Calculated properties

Task: estimate the r²SCAN result for RhLa$_3$Sr in P6$_3$/mmc, No. 194.
Answer: N_4d(E$_F$) of Sr in states/(eV·Sr atom) 0.75, N_5d(E$_F$) of La in states/(eV·La atom) 1.16, N_4f(E$_F$) of La in states/(eV·La atom) 0.10 and N_4d(E$_F$) of Rh in states/(eV·Rh atom) 0.23

Q: What does r²SCAN give for Mo$_6$NbTi in Amm2, No. 38?
A: The N_3d(E$_F$) of Ti in states/(eV·Ti atom) is 0.51, the N_4d(E$_F$) of Nb in states/(eV·Nb atom) is 0.36 and the N_4d(E$_F$) of Mo in states/(eV·Mo atom) is 0.45.

Task: estimate the r²SCAN result for ZnCa$_2$Si in P2$_1$/m, No. 11.
Answer: N_3d(E$_F$) of Ca in states/(eV·Ca atom) 0.12, N_3d(E$_F$) of Zn in states/(eV·Zn atom) 0.002 and N_3p(E$_F$) of Si in states/(eV·Si atom) 0.11

Task: estimate the r²SCAN result for MgAg2Sb in P4/mmm.
Answer: N_4d(E$_F$) of Ag in states/(eV·Ag atom) 0.039, N_5s(E$_F$) of Sb in states/(eV·Sb atom) 0.033 and N_5p(E$_F$) of Sb in states/(eV·Sb atom) 0.40

Task: estimate the r2SCAN+rVV10 result for InBaSb in Pnma, No. 62.
Answer: N_5d(E$_F$) of Ba in states/(eV·Ba atom) 0.048, N_5s(E$_F$) of In in states/(eV·In atom) 0.045, N_5p(E$_F$) of In in states/(eV·In atom) 0.067, N_5s(E$_F$) of Sb in states/(eV·Sb atom) 0.006 and N_5p(E$_F$) of Sb in states/(eV·Sb atom) 0.059

Task: estimate the r²SCAN result for CoHf$_6$As$_2$ in P$\bar{6}$2m, No. 189.
Answer: N_5d(E$_F$) of Hf in states/(eV·Hf atom) 0.61, N_3d(E$_F$) of Co in states/(eV·Co atom) 0.60, N_4s(E$_F$) of As in states/(eV·As atom) 0.006 and N_4p(E$_F$) of As in states/(eV·As atom) 0.046

Q: What does r2SCAN+rVV10 give for PdSr$_2$Sb$_3$ in Pmm2, No. 25?
A: The N_4d(E$_F$) of Sr in states/(eV·Sr atom) is 0.16, the N_4d(E$_F$) of Pd in states/(eV·Pd atom) is 0.16, the N_5s(E$_F$) of Sb in states/(eV·Sb atom) is 0.065 and the N_5p(E$_F$) of Sb in states/(eV·Sb atom) is 0.37.

Task: estimate the r²SCAN result for Pd3Sb2Se2 in C2/m.
Answer: N_4d(E$_F$) of Pd in states/(eV·Pd atom) 0.18, N_5s(E$_F$) of Sb in states/(eV·Sb atom) 0.035, N_5p(E$_F$) of Sb in states/(eV·Sb atom) 0.36 and N_4p(E$_F$) of Se in states/(eV·Se atom) 0.25

Q: What does r²SCAN give for Al$_6$AgCa in P4/mmm, No. 123?
A: The N_3d(E$_F$) of Ca in states/(eV·Ca atom) is 0.13, the N_4d(E$_F$) of Ag in states/(eV·Ag atom) is 0.018 and the N_3p(E$_F$) of Al in states/(eV·Al atom) is 0.16.

Task: estimate the r2SCAN+rVV10 result for In$_2$Se in C2/m, No. 12.
Answer: N_5s(E$_F$) of In in states/(eV·In atom) 0.080, N_5p(E$_F$) of In in states/(eV·In atom) 0.24 and N_4p(E$_F$) of Se in states/(eV·Se atom) 0.11

Q: What does r²SCAN give for ZnAu$_5$Pd$_4$ in P4/mmm, No. 123?
A: The N_4d(E$_F$) of Pd in states/(eV·Pd atom) is 0.53, the N_5d(E$_F$) of Au in states/(eV·Au atom) is 0.15 and the N_3d(E$_F$) of Zn in states/(eV·Zn atom) is 0.006.

Q: What does r2SCAN+rVV10 give for Bi$_2$RuY$_6$ in P$\bar{6}$2m, No. 189?
A: The N_4d(E$_F$) of Y in states/(eV·Y atom) is 0.67, the N_4d(E$_F$) of Ru in states/(eV·Ru atom) is 0.48, the N_6s(E$_F$) of Bi in states/(eV·Bi atom) is 0.010 and the N_6p(E$_F$) of Bi in states/(eV·Bi atom) is 0.080.

Q: What does r2SCAN+rVV10 give for Tc$_2$YbO$_8$ in P$\bar{3}$m1, No. 164?
A: The N_5d(E$_F$) of Yb in states/(eV·Yb atom) is 0.083, the N_4f(E$_F$) of Yb in states/(eV·Yb atom) is 2.67, the N_4d(E$_F$) of Tc in states/(eV·Tc atom) is 0.33 and the N_2p(E$_F$) of O in states/(eV·O atom) is 0.064.

Task: estimate the r2SCAN+rVV10 result for TlAgBa$_4$I$_2$ in P2/m, No. 10.
Answer: N_5d(E$_F$) of Ba in states/(eV·Ba atom) 0.64, N_4d(E$_F$) of Ag in states/(eV·Ag atom) 0.015, N_6s(E$_F$) of Tl in states/(eV·Tl atom) 0.009, N_6p(E$_F$) of Tl in states/(eV·Tl atom) 0.95 and N_5p(E$_F$) of I in states/(eV·I atom) 0.020

Task: estimate the r²SCAN result for Ga$_2$PdSrGe in Cmcm, No. 63.
Answer: N_4d(E$_F$) of Sr in states/(eV·Sr atom) 0.23, N_4d(E$_F$) of Pd in states/(eV·Pd atom) 0.20, N_4s(E$_F$) of Ga in states/(eV·Ga atom) 0.072, N_4p(E$_F$) of Ga in states/(eV·Ga atom) 0.24, N_4s(E$_F$) of Ge in states/(eV·Ge atom) 0.038 and N_4p(E$_F$) of Ge in states/(eV·Ge atom) 0.26

Q: What does r²SCAN give for InNi$_2$Sr$_2$ in Cmmm, No. 65?
A: The N_4d(E$_F$) of Sr in states/(eV·Sr atom) is 0.30, the N_3d(E$_F$) of Ni in states/(eV·Ni atom) is 0.69, the N_5s(E$_F$) of In in states/(eV·In atom) is 0.039 and the N_5p(E$_F$) of In in states/(eV·In atom) is 0.58.